Cl3 Cs1 Na2 (P-3m1)
functional: r²SCAN
bulk modulus: 22 GPa

CaLaSe2 (P4/mmm)
functional: PBEsol
Debye temperature ΘD from the average sound velocity: 291.4 K

Fe1 Ga3 Ge2 Sc3 (P-62m)
functional: PBEsol
ΔEf: -0.69 eV/atom

Hf2 S1 (P6₃/mmc), +1.5% shear strain between [0001] and [11-20]
functional: SOGGA
D(E) averaged from about 0.2 eV below to about 0.2 eV above EF: 0.443 states/eV per atom
E_strained − E_unstrained: 1.421 meV atom⁻¹
τ: 1.622 GPa

Ga2 S1 Se1 (P-6m2)
functional: rev-vdW-DF2
lowest zone-center optical phonon frequency (negative if imaginary): 18.14 1/cm

C1 V2 (P-3m1), -1.2% uniaxial strain along [0001]
functional: r²SCAN
average lateral strain: 0.214 %

Tl2InBr4Cl (I4mm), on the lattice of Cs2InBr4Cl
functional: LDA
computed energy band gap: 2.62 eV

Ba2Mg2AsSbF2 (P4mm)
functional: HSE06
computed smallest valence-to-conduction band gap at the same k-point: 1.749 eV